Task: estimate the r²SCAN+rVV10 result for CsGaS3 [P21/c].
Answer: mean Cs on-site force constant 22 N/m, mean Ga on-site force constant 202 N/m and mean S on-site force constant 142 N/m

Q: What does HSE give for Rb2SeCl6 [Fm-3m, no. 225]?
A: The ε∞ is 3.46, the n is 1.86, the birefringence δ is 0.000, the reflectance in the transparent region below the gap is 0.090 and the electronic polarizability is 26.3 Å³ per formula unit.

Task: estimate the r²SCAN result for PbGaO(BO3) [Pnma, no. 62].
Answer: cV(298 K) 0.340 J/g·K

Task: estimate the r²SCAN result for iridium triantimonide [Im-3, no. 204].
Answer: root-mean-square displacement of Ir along one axis at 298 K 0.058 Å and root-mean-square displacement of Sb along one axis at 298 K 0.069 Å

Q: What does HSE give for the Sn 3d5/2 core level of α-SnS [Pnma]?
A: The core-level-to-VBM binding energy difference is 482.90 eV.

Q: What does r²SCAN give for Cu4CrSe4 [I-42m] (at 300 K) (remark: metallic, and in good metals electrons carry most of the heat; the lattice part leaves out scattering by electrons, so may be too high)?
A: The phonon thermal conductivity (κph) is 2.8 W/mK, the lattice thermal conductivity without isotope scattering is 2.8 W/mK, the polycrystalline lattice thermal conductivity (100 nm grain size) is 1.5 W/mK, the lattice thermal diffusivity is 1.4 mm²/s, the volumetric heat capacity at constant volume is 2.03 MJ/(m³ K) and the heat-capacity-weighted anharmonic linewidth (% of frequency) is 4.6.

Task: estimate the r²SCAN result for SrNi2Si [Pmmn, no. 59].
Answer: rms displacement of Sr along the a axis at 298 K 0.108 Å, rms displacement of Sr along the b axis at 298 K 0.113 Å, √⟨u_c²⟩ of Sr at 298 K 0.098 Å, rms displacement of Ni along the a axis at 298 K 0.076 Å, rms displacement of Ni along the b axis at 298 K 0.078 Å and √⟨u_c²⟩ of Ni at 298 K 0.102 Å

Q: What does r²SCAN+rVV10 and r²SCAN give for As2Se5 [Fdd2]?
A: The wavenumber of the most intense infrared band is 221 cm^-1, the integrated IR intensity (strongest peak) is 142 km/mol, the sum of IR intensities is 454 km/mol and the wavenumber of the highest-lying longitudinal polar phonon is 301 cm^-1.

Task: estimate the r²SCAN+rVV10 result for CsPt2Se3 [R-3m, no. 166].
Answer: average frequency weighted by the Cs partial VDOS 55 cm^-1, average frequency weighted by the Pt partial VDOS 126 cm^-1 and average frequency weighted by the Se partial VDOS 178 cm^-1

Task: estimate the HSE06 with spin–orbit coupling result for free holes in InGeSe [R-3m, no. 166].
Answer: (S²σ/τ)_max at T = 300 K 4.7 ×10¹⁰ W/(m K² s), (S²σ/τ)_max at T = 600 K 12 ×10¹⁰ W/(m K² s) and (S²σ/τ)_max at T = 900 K 19 ×10¹⁰ W/(m K² s)

Task: estimate the HSE06 with spin–orbit coupling result for free holes in La2SiO4Se [Pbcm, no. 57].
Answer: (S²σ/τ)_max at T = 300 K 22 ×10¹⁰ W/(m K² s), (S²σ/τ)_max at T = 600 K 38 ×10¹⁰ W/(m K² s) and (S²σ/τ)_max at T = 900 K 48 ×10¹⁰ W/(m K² s)

Q: What does r²SCAN+rVV10 give for Cs2CdO2 [C2/m, no. 12]?
A: The phonon cutoff frequency is 599 cm^-1 and the highest longitudinal-optic mode frequency at the Brillouin zone centre is 599 cm^-1.